Calculated properties

W2N (space group I4_1/amd), diffusion of interstitial rhenium
functional: r²SCAN
Bader charge of Re in the lowest-energy configuration: -0.56 e
magnetic moment of the rhenium atom in the minimum-energy configuration: 0 μ_B
relaxation volume Ω_rel of the lowest-energy state: 25.6 Å^3
closest Re-W contact in the lowest-energy structure: 2.36 Å
closest Re-N contact in the lowest-energy structure: 2.59 Å

zinc blende ZnTe, Sn_Te, q = -2, n_def = 1 × 10²⁰ cm⁻³, no scattering by free carriers
functional: PBEsol (partly with r²SCAN force constants) + T-matrix and Boltzmann transport
remark: the same calculation in r2SCAN missed its lab check on dopants that give free carriers; the defect's scattering is probably a little low; the change in the bonds probably reaches beyond the atoms calculated
defect contribution to the mean phonon scattering rate at 0.5 THz: 0.10 ns⁻¹
defect contribution to the mean phonon scattering rate at 1 THz: 5.5 ns⁻¹
defect contribution to the mean phonon scattering rate at 1.5 THz: 85 ns⁻¹
defect contribution to the mean phonon scattering rate at 2 THz: 54 ns⁻¹